Within r2SCAN meta-GGA, the (11-20) face of InAl3P2Sb2 (space group No. 160) (6.3 Å film) is found to have a surface energy of 0.7 J/m².
Within r2SCAN meta-GGA, Sr3Si2As4 (space group No. 15) is found to have a formation energy of -1.0 eV per atom.
The (10-10) face of VNi3 (space group No. 194) (8.5 Å film) was studied in DFT (PBEsol), where its density of states within about 0.2 eV of the Fermi level equals 0.738 states/eV per atom.
Within DFT-LDA, the (11-20) face of Li2TlAsI6 (space group No. 148) (10.8 Å film) (remark: doubtful: it includes the strain energy of another functional's geometry) is found to have a surface energy of 0.2 J/m².
The neutral Si vacancy (4-fold site) in La2Ni4GaSi3 (space group No. 115) (30-atom cell) was studied in HSE06 hybrid DFT, where its density of states within about 0.4 eV of the Fermi level equals 0.562 states/eV per atom.
Within HSE06 hybrid DFT, a Cu-on-Ti substitution in corundum-type Ti2O3 (1 in 16) is found to have a density of states within about 0.4 eV of the Fermi level of 0.146 states/eV per atom.
The (10-10) surface of BaLaTe2 (space group R-3m) (6.7 Å film) was studied in DFT (PBEsol), where its density of states within about 0.2 eV of the Fermi level equals 0.861 states/eV per atom.
Within DFT-LDA, a sheet of HgPtCl6 (space group No. 12) (3 layers) is found to have a calculated band gap of 1.1 eV.
The (001) face of FePt2Ni6 (space group No. 12) (21.6 Å film) was studied in DFT (PBEsol), where its net magnetic moment equals 0.8 μB per atom.
Within MS-PBEl, a neutral Ar interstitial in CaMgCu (space group Pbcm) (24-atom cell) is found to have a density of states within about 0.4 eV of the Fermi level of 0.488 states/eV per atom.
Hf5Ta2C7 (space group No. 2) was studied in OFR2, where its density of states within about 0.4 eV of the Fermi level equals 0.205 states/eV per atom.
The (110) face of PtPd5Ag4 (space group No. 123) (7.9 Å film) was studied in EAM (force field), where its surface energy equals 1.4 J/m².
Sc2LiAgHf2Se8 (space group Imm2) was studied in PET-MAD-S 1.6 (machine-learned potential), where its shear modulus (Hill average) equals 20.30 GPa, its Young's modulus (Hill average) equals 54.20 GPa, its highest zone-centre vibration of the computed cell equals 337.4 cm⁻¹, its energy of mixing from ScLiHfSe4 and ScAgHfSe4 in the Imma structure equals 0.299 meV/atom, its Poisson's ratio (Hill average) equals 0.335 and its longitudinal speed of sound in a polycrystal equals 3.773 km/s.
Within r2SCAN meta-GGA, the (110) face of Mn3FeNi2 (space group No. 123) (6.0 Å film) (remark: doubtful) is found to have a surface energy of 2.1 J/m².
Within r2SCAN+D3(BJ), SrB2PtO6 (space group No. 148) is found to have a formation energy of -2.2 eV per atom.
Within SevenNet-l3i5 (machine-learned potential), Ge3Sn5 (space group Fmm2) is found to have a formation energy of 0.0 eV per atom.